First-principles data

Task: estimate the SevenNet-0+D3(BJ) (machine-learned potential) result for a Zn atom occupying a Ga lattice site (ZnGa) (site 1 of 2) in tetragonal Ga2BiSe4 (#126) (substituted fraction x = 1/8).
Answer: substitution energy E_sub 0.46 eV

Q: What does RPBE give for the (001) facet of gold (Au) (10.2 Å thick layer)?
A: The D(E) averaged from about 0.2 eV below to about 0.2 eV above EF is 0.259 states/eV per atom.

Task: estimate the PBEsol result for a 2D slab of Hf2SnS5O (remark: doubtful).
Answer: IP 6.23 eV

Task: estimate the PBEsol result for a neutral F-site vacancy (VF) (3-fold site) in hexagonal Y3SiF5 (#189) (27 atoms per supercell).
Answer: avg. 1NN radial relaxation around the defect (+ outward, − inward) -0.019 Å and displacement d_max of the most displaced host atom 0.042 Å

Task: estimate the PBEsol result for a (110) surface slab of indium (In) (~10 Å thick).
Answer: E_vac − EF 3.76 eV

Task: estimate the r2SCAN result for a Ce atom occupying a Sn lattice site (CeSn) (site 1 of 2) in trigonal tin(IV) nitride (Sn3N4) (#159) (substituted fraction x = 1/12) (remark: doubtful: it includes the strain energy of another functional's geometry).
Answer: substitution energy E_sub -3.15 eV

Task: estimate the LAK result for the (010) surface of K2AgTaS4 (Fddd) (13.5 Å film).
Answer: electron affinity (EA) 2.98 eV

Task: estimate the PBEsol result for orthorhombic Ti2CuAl (#47).
Answer: D(E) averaged from about 0.4 eV below to about 0.4 eV above EF 0.951 states/eV per atom